DyIr3B2 in P6/mmm, No. 191, (11-21) facet by RPBE → adsorption energy of whole N2 in RPBE -0.44 eV
Sr2MnFeO6 in P3m1 by r²SCAN+U → energy of formation -2.37 eV/atom
Ba3Mo4Rh2P6 in I4/mmm by PBE → energy of formation -0.78 eV/atom
TiNb4Sn2Si in I4/mcm, No. 140 by PBEsol → computed band gap 0.00 eV
NdTe2Se in Cmcm by optB86b-vdW → exfoliation energy 26.3 meV/Å²
CsTaSe3 in Cmc21 by r2SCAN → energy of formation -1.18 eV/atom
Nb3Ru2CuSn3 in Imm2, No. 44, (021) facet by r2SCAN (remark: may be polar) → surface energy 1.98 J/m2
CsHoAl4C4 in P-3m1 by r2SCAN → volume 14.7 Å³/atom
YHCl in R-3m, No. 166 by vdW-DF-cx → density 3.79 g/cm³, energy above competing phases -78 meV/atom, states at Fermi level 0.19 per eV per atom
chalcopyrite CuInTe2 by r²SCAN with spin-orbit coupling → split-off energy of the valence edge in r2SCAN 0.521 eV, spin splitting at the valence edge in r2SCAN 0.000 meV, Rashba coefficient of the valence edge in r2SCAN 0.18 eV Å, spin splitting at the conduction edge in r2SCAN 0.000 meV, Rashba coefficient of the conduction edge in r2SCAN 0.25 eV Å
NdNiSn2 in Cmcm, No. 63, (131) facet by PET-MAD → transition-state energy for splitting H2 by a learned potential, which relaxed the structures -0.22 eV, adsorption energy of whole H2 by a learned potential, which relaxed the structures -0.41 eV, energy of H2's fragments side by side by a learned potential, which relaxed the structures -0.58 eV
MgZn5N4 in C2 by r2SCAN → density 5.97 g/cm³, cohesive energy 2.95 eV/atom
Ca3Mg in Pm-3m, No. 221 by PBE → density 1.65 g/cm³, cohesive energy 1.82 eV/atom, states at Fermi level 1.32 per eV per atom
Ba3ScTe2Se3 in P6_3/mcm, No. 193, (11-20) facet by r²SCAN+rVV10 → surface energy 0.60 J/m2
Nb5Ge3 in I4/mcm, (110) surface by RPBE → adsorption energy of H by RPBE -0.81 eV
Ni3Bi2Sb2 in P-3m1, No. 164 by r2SCAN → energy of formation -0.14 eV/atom